diamond cubic Si [Fd-3m], interstitial Cd, net spin 0 μB at charge +2 and 1 μB at charge +1; HISS (remark: one charge is never the lowest (negative U); such values missed their lab check); reorganisation energy λ for q = +2, starting at the q = +1 equilibrium geometry: 0.01 eV; mean number of phonons emitted (Huang–Rhys factor) on relaxing in charge state +2 from the charge +1 geometry: 0.34; effective vibrational energy ħΩ of the charge +2 state along the +2/+1 configuration coordinate: 33 meV; reorganisation energy λ for q = +1, starting at the q = +2 equilibrium geometry: 0.01 eV; mean number of phonons emitted (Huang–Rhys factor) on relaxing in charge state +1 from the charge +2 geometry: 0.32; effective vibrational energy ħΩ of the charge +1 state along the +2/+1 configuration coordinate: 33 meV
alpha-quartz SiO2 [P3221], C on O's site next to P on Si's site, charge +1, spin 1, about C1 symmetry, nucleus: C with 1 P at 1.71 Å and 1 Si at 1.82 Å, part of the defect and with the most spin; DFT-HSE06; smallest-magnitude principal value of the ¹³C hyperfine tensor: 40.9 MHz; ¹³C hyperfine tensor eigenvalue with the second-largest absolute value: 152 MHz; principal ¹³C hyperfine coupling constant of largest magnitude: 156 MHz; core-polarization contribution to the ¹³C isotropic hyperfine coupling constant: -84.0 MHz
uncovered (0001) face of ruthenium, C atom (in C5H16NSi2; bonded to 3 H and Si; one of 5 alike) of reacted SiMe3(NHSiMe3) (split into C5H16NSi2 (on Ru) and CH3 (on Ru)), coverage 0.99 per nm²; r2SCAN on r2SCAN+rVV10 geometries (remark: other products may be lower); ground-state QTAIM charge of C: -0.77 e; q_Bader(C) with the core hole (hole charge included): -1.46 e; screening electrons gained by the adsorbate with the core hole (Bader count, which overstates charge transfer): 0.48; range of initial-state C 1s core-level shifts among like atoms (max − min): 0.16 eV
TaN(001)–amorphous Al2O3–TaN(001) junction with O added at an areal density of 4.8 nm⁻², Al atom (bonded to 4 O at 1.74 to 1.82 Å; 3.0 Å into the amorphous Al2O3 from the electrode's outer plane) in a stack; LAK ΔSCF on r2SCAN geometries (remark: atoms' shifts narrowly missed their lab check; one small model of the interface; the stack has a lower, rebuilt form; the oxide's binding energies are probably too high); Al 2p XPS peak position in binding energy (E_F = 0, calibrated to one measured peak): 75.65 eV
Al5W [P6322], jump of one host Al atom into a neighboring Al vacancy, 2.75 Å jump with fractional vector 0.34, 0.34, 0.25, from the 2b Al site to the 6g Al site; PBEsol + a wind-force scattering model (remark: the same calculation in r2SCAN missed its lab check; the calculated sign isn't robust; its sign is often wrong in transition metals); electron-wind parameter K = ρZ_wind for I ∥ jump vector, counted negative when the wind drives the atom along the electron flow: -15 uOhm cm
amorphous phosphosilicate with a 1:8 phosphorus-to-silicon atom ratio (represented by Si32P4O74), reaction P=O + HF → P(F)-OH of one molecule with one P=O bond, at one 1.45 Å bond picked as typical, with the attacked P bonded to O at 1.45, O at 1.55, O at 1.55 and O at 1.59 Å, and the double bond's O to 1 P, at the transition state; r2SCAN+rVV10 (remark: the glass is a bond-switching model); imaginary frequency (rest of the glass fixed): 332 cm-1; distance from the attacked P to the double bond's O: 1.53 Å; P–F_mol distance at the attacked P: 2.19 Å; d(F_molecule–H_transferred): 1.48 Å; distance from the double bond's O to the transferred H: 1.04 Å
EtSH adsorbed on bare amorphous InGaZnO4, coverage 0.86 per nm², intact; r2SCAN+rVV10 (remark: one small patch, and a learned potential made the glass; at best metastable, as a reacted form is lower in r2SCAN+rVV10); shortest interfacial S-Ga bond, adsorbate S to substrate Ga: 2.56 Å; maximum change in S–C bond length upon adsorption: 0.014 Å; maximum change in S–H bond length upon adsorption: 0.011 Å
amorphous indium gallium oxide with an atomic In:Ga ratio of 3:1, O atom (bonded to 2 In and 1 Ga; to 2 In and 2 Ga without the defect; 3.25 Å from the defect) at an O vacancy holding two H (charge +2; as one H on metal and a hydroxyl; the missing O was bonded to 1 In and 2 Ga; nearest metals Ga at 1.7 Å, Ga at 2.2 Å, In at 2.4 Å, In at 3.2 Å and Ga at 3.4 Å); LAK on r2SCAN geometries (remark: such values missed their lab check; a learned potential made the glass; includes a lasting rearrangement of the glass); NQCC C_Q for ¹⁷O: 4.30 MHz
the reaction W(CH3)6* → W(CH3)5* + CH3* on Si-terminated tetragonal WSi2(112); harmonic transition-state theory on RPBE//rev-vdW-DF2 (remark: the reactant is unbound in this method, so this means little); log10 of the rate constant of the forward reaction in s⁻¹ at 200 °C: 12.5; log10 of the rate constant of the forward reaction in s⁻¹ at 300 °C: 12.5; log10 of the rate constant of the forward reaction in s⁻¹ at 400 °C: 12.6
ZrH⁻ → H⁻ + Zr (gas phase); ωB97M-V//ωB97X-D3(BJ) (remark: not checked against measurements; an atom's spin-orbit lowering may be too small); 0 K dissociation energy: 2.50 eV
gas-phase reaction CuCp(PH3) → CuCp + PH3; a collision-limit estimate on r2SCAN-D4//PBE0-D3(BJ) (remark: not checked against measurements); upper-limit estimate of log10(k_∞ / s⁻¹) at T = 200 °C: -5.6; upper-limit estimate of log10(k_∞ / s⁻¹) at T = 300 °C: -1.5; upper-limit estimate of log10(k_∞ / s⁻¹) at T = 400 °C: 1.4
Σ41 (540)[001] symmetric tilt grain boundary in fcc Al; DFT-r2SCAN; distance from the centre of the largest interstitial void to the nearest atomic nucleus: 2.27 Å
inward migration of F at the Mo3Si(110) surface with Si termination, 1.5 F atoms/nm², from its most stable site up to 2.15 Å deep to that 2.15 to 4.3 Å deep; BEEF-vdW + harmonic transition-state theory on rescaled rev-vdW-DF2 geometries and vibrations (remark: not checked against measurements); lg(k/s⁻¹) at 200 °C: 6.5; lg(k/s⁻¹) at 300 °C: 7.6; lg(k/s⁻¹) at 400 °C: 8.3
amorphous indium zinc oxide with an atomic In:Zn ratio of 1:3, O atom (neighbours Zn at 1.98 Å (which has 4 O), Zn at 2.07 Å (5 O), Zn at 2.08 Å (4 O), In at 2.22 Å (5 O); H at 2.21 Å; 2.21 Å from the defect) at interstitial H (charge 0; as H on metal; nearest metals Zn at 1.7 Å, Zn at 2.0 Å, Zn at 2.2 Å, Zn at 2.7 Å and Zn at 2.8 Å); DFT-r2SCAN (remark: a learned potential made the glass; the structure isn't a minimum in HSE06; this form is never the stable one in HSE06); A_iso(¹⁷O): -62.0 MHz; principal ¹⁷O hyperfine coupling constant of smallest magnitude: -34.0 MHz; principal ¹⁷O hyperfine coupling constant of intermediate magnitude: -34.0 MHz; ¹⁷O HFC tensor principal value of greatest magnitude: -118 MHz
substitutional N at the Co site 4.3 Å below the Co/Si-terminated CoSi(100) surface, N relaxes off the site; rev-vdW-DF2; N height above the topmost atoms of the clean surface: -5.02 Å; off-center displacement of N: 1.09 Å; N–Si NN distance: 1.76 Å; N–Co NN distance: 1.96 Å; Bader charge on N: -2.03 e; maximum host-atom displacement Δr_max: 0.25 Å
bare Cu(111), Cl atom (in ClSi; bonded to Si) of reacted SiCl2 (split into ClSi (on Cu) and Cl (on Cu)), coverage 1.14 per nm²; r2SCAN ΔSCF on r2SCAN+rVV10 geometries (remark: its lab check passed, but had no case like this; other products may be lower); BE(Cl 2p3/2) relative to the Fermi edge with single-line experimental calibration: 199.13 eV